DFT results

Within vdW-DF2, an atomically thin sheet of Br₂CrI is found to have an ionisation energy of 6.02 eV.
The (11-20) surface of MgZnSe2 (R3m) (8.3 Å film) was studied in DFT-r2SCAN, where its ionisation energy equals 6.23 eV.
epsilon-lutetium sulfide(0001) surface (9.0 Å slab) was studied in DFT-r2SCAN, where its ionisation energy equals 7.43 eV.
CdSSeZn(11-20) surface (P3m1) (4.1 Å slab) was studied in DFT-PBE, where its ionisation energy equals 6.13 eV.
Within DFT-HSE06, an atomically thin sheet of berndtite (tin disulfide) (P-3m1) (layer count 2) is found to have an ionisation energy of 7.31 eV. Experimentally, SnS2 (P-3m1) has an ionisation energy of 6.44 eV (single crystal, 300 K, slight surface contamination, possible band bending, XPS).
Within LAK, 4H-germanium(0001) surface (hydrogen-terminated film, 20.0 Å thick) is found to have an ionisation energy of 4.46 eV.
Within DFT-HSE06, Cu₂InO₄Sc(11-20) surface (P-3m1) (8.1 Å slab) is found to have an ionisation energy of 4.88 eV.
Within DFT-HSE06, AsGa₃InPSb₂(010) surface (Cm) (10.5 Å slab) is found to have an ionisation energy of 5.16 eV.
Within DFT (LDA), an atomically thin sheet of lead bromide (PbBr₂) (Cmce) (layer count 3) is found to have an ionisation energy of 7.06 eV.
Hg₂STe(11-20) surface (R3m) (8.7 Å slab) was studied in DFT (LDA), where its ionisation energy equals 5.30 eV.
Within revPBE, the (110) surface of LaSO (Cmce) (10.9 Å film) is found to have an ionisation energy of 3.35 eV.
Within DFT-PBEsol, Cd₂SeTe₂Zn(010) surface (Imm2) (8.7 Å slab) is found to have an ionisation energy of 5.16 eV.